Computed values

Task: estimate the r2SCAN+rVV10 result for CsTmZnS3 [Cmcm].
Answer: electron effective mass along [100] 0.27 m0, me* along c 1.4 m0 and effective mass of electrons along the crystallographic b axis 1.8 m0

Q: What does r2SCAN+U give for CrRhTiO6 [P42nm]?
A: The average volume per atom is 10 Å^3/atom.

Q: What does r²SCAN give for La3Ir2Si2 [Cmcm] (remark: metallic, and in good metals electrons carry most of the heat)?
A: The ratio of bulk to shear moduli (K/G) is 2.47, the longitudinal sound velocity is 4.06 km/s, the transverse acoustic velocity is 2.08 km/s, the average sound velocity is 2.33 km/s, the Debye temperature (ΘD) is 246 K and the minimum lattice contribution to the thermal conductivity is 0.58 W m-1 K-1.

Task: estimate the r2SCAN+SOC result for Cs2K3TlBr6 [C2/m].
Answer: spin-orbit-induced spin splitting in the valence band 0.00 meV, valence-band spin-splitting strength αv 0.00 eV Å, CB spin splitting 0.00 meV and spin-splitting strength α in the conduction band 0.00 eV Å

Q: What does r2SCAN+rVV10 give for BaAgInP2 [C2/m]?
A: The band gap pressure coefficient is 32.4 meV/GPa, the calculated slope of Eg versus the natural logarithm of volume is -1.63 eV, the calculated direct-gap volume deformation potential aV is -2.25 eV and the inverse volume compressibility is 50.3 GPa.

Q: What does r²SCAN give for Hf6Zr3O [Cmc21]?
A: The main component Vzz of the EFG tensor at O is -0.25 ×10²¹ V/m², the ηQ(O) is 0.49, the magnitude of CQ(O) is 0.158 MHz and the highest pure quadrupole resonance frequency of oxygen is 0.045 MHz.

Q: What does r²SCAN give for RbNbF5 [C2/c]?
A: The volume magnetization μ0M is 0.090 T.

Q: What does r2SCAN+rVV10 give for K8TiP4 [Fd-3m]?
A: The Bader volume averaged over K sites is 23.6 Å^3, the Bader volume averaged over Ti sites is 11.6 Å^3 and the Bader volume averaged over P sites is 46.6 Å^3.

Q: What does r²SCAN give for La8Ge5Se [I-4]?
A: The Bader volume averaged over La sites is 25.0 Å^3, the Bader volume averaged over Ge sites is 35.1 Å^3 and the Bader volume averaged over Se sites is 33.0 Å^3.

Task: estimate the r2SCAN+rVV10 result for MgAl2Te3Se [P1].
Answer: me* at 2° from [110] 0.28 m0, me* at 2° from [1−10] 0.47 m0 and electron effective mass me* at 2° from the (001) normal 0.74 m0

Task: estimate the r2SCAN+U result for SrCaCoF6 [P-31c].
Answer: rigidity modulus 23.8 GPa, tensile modulus 63.7 GPa, ν 0.34, volumetric mass density 3.57 g cm⁻³, inverse volume compressibility 61.7 GPa and universal anisotropy 1.5

Q: What does r²SCAN give for TaNb5W2 [I4/mmm]?
A: The Ta-5d N(EF) per eV per Ta atom is 1.01, the Nb-4d N(EF) per eV per Nb atom is 0.92 and the W-5d N(EF) per eV per W atom is 0.87.

Task: estimate the r²SCAN result for Y3SnN2 [P6_3/mmc].
Answer: Y-4d N(EF) per eV per Y atom 0.30, Sn-5s N(EF) per eV per Sn atom 0.017, Sn-5p N(EF) per eV per Sn atom 0.19 and N-2p N(EF) per eV per N atom 0.017

Task: estimate the r2SCAN+rVV10 result for V3Te2Se4 [P3m1].
Answer: average volume per atom 23 Å^3/atom

Q: What does r²SCAN give for Ti2Pd5 [C2/c]?
A: The density of electronic states at εF is 0.71 per eV per atom.

Task: estimate the r²SCAN result for Ru2Sn3 [Pcca].
Answer: real part of the dielectric constant at a wavelength of 633 nm 14 and imaginary part of the dielectric constant at a wavelength of 633 nm 21